clean Ta(110) surface, surface Ta atom (bonded to H and 10 Ta, and to C of the adsorbate; level with the adsorbate-free surface's top heavy atom; one of 2 alike) beside intact adsorbed aniline, surface coverage 0.81 nm⁻² by PBEsol ΔSCF on r2SCAN+rVV10 geometries (remark: its lab check passed, but had no case like this) → core-level Ta 4f7/2 binding energy (from the Fermi level, calibrated to one measured line) 21.99 eV, core-level Ta 4f7/2 binding-energy shift (relative to the substrate's own line) 0.42 eV